With BEEF-vdW, we obtain for the Ru-Ir compound Ru₅Ir (space group P-62m) an energy of formation of -0.04 eV per atom.
Calculations on CPbSi₆ (space group P3m1) with PET-OMat-S (machine-learned potential) yield an energy of formation of 0.45 eV per atom.
With PET-MAD-S 1.6 (machine-learned potential), we obtain for Cd₂Hg₂S₃Te (space group Pm) an energy of formation of -0.48 eV per atom.
Calculations on Ba₂CdH₆ (barium cadmium hydride) (space group P-3m1) with PBEsol yield an energy of formation of -0.38 eV per atom.
Calculations on NiYSe (nickel yttrium selenide) (space group Amm2) with r²SCAN yield an energy of formation of -1.16 eV per atom.
With AM05, we obtain for ZrWTi₂Si₄ (zirconium tungsten titanium silicide) (space group Pm) an energy of formation of -0.70 eV per atom.
Calculations on Hf6N2O (space group P-31m) with BLYP (remark: doubtful: it includes the strain energy of another functional's geometry) yield an energy of formation of -1.45 eV per atom.
With SevenNet-0 (machine-learned potential), we obtain for CsLi2Sb (space group Amm2) an energy of formation of -0.52 eV per atom.
With PBEsol, we obtain for AsAuCu₂Se₄ (space group I-42m) an energy of formation of -0.05 eV per atom.
Calculations on Cs6Au4BrCl (space group I4/mmm) with r²SCAN+SOC yield an energy of formation of -0.92 eV per atom.
With PET-MAD-S 1.6+D3(BJ) (machine-learned potential), we obtain for Cd₃STe₃Zn (space group P3m1) an energy of formation of -0.59 eV per atom.
Calculations on the Lu-Y-In-Ga compound LuYInGa (space group P4mm) with PBEsol yield an energy of formation of -0.54 eV per atom.
Calculations on the Sc-Pb compound Sc₃Pb₂ (space group R-3m) with HSE06 yield an energy of formation of -0.32 eV per atom.
Calculations on C₄Si₂TiV (space group P3m1) with RPA@r²SCAN yield an energy of formation of -0.07 eV per atom.
With MACE-MPA-0 (machine-learned potential), we obtain for C₂NbSe₄Ta₃ (space group Cm) (remark: doubtful: it includes the strain energy of another functional's geometry) an energy of formation of -0.78 eV per atom.
Calculations on Ge₄PbSi₃ (space group R3m) with PET-OMAD-S (machine-learned potential) yield an energy of formation of 0.14 eV per atom.
With r²SCAN, we obtain for Cu₂HfRh₂ScSi₄ (space group C222) an energy of formation of -0.73 eV per atom.
With PBEsol, we obtain for MnAlGe (manganese aluminum germanide) (space group Pnma) an energy of formation of -0.22 eV per atom.
Calculations on the Y-Mg-Al compound YMgAl (space group Imma) with SevenNet-0 (machine-learned potential) yield an energy of formation of -0.31 eV per atom.
With PET-MAD-S 1.6 (machine-learned potential), we obtain for Ir₆Al₂B (iridium aluminum boride) (space group Fm-3m) an energy of formation of -0.46 eV per atom.
Calculations on the Ta-Cu-Ga compound Ta₄CuGa (space group I422) with PBEsol yield an energy of formation of -0.13 eV per atom.
With HSE06, we obtain for Ta2W4Ti (space group R-3m) an energy of formation of -0.02 eV per atom.
Calculations on CdZn6Te7 (space group R3m) with PBEsol yield an energy of formation of -0.39 eV per atom.
With r²SCAN, we obtain for Al₃In₃NP₅ (space group P3m1) an energy of formation of -0.48 eV per atom.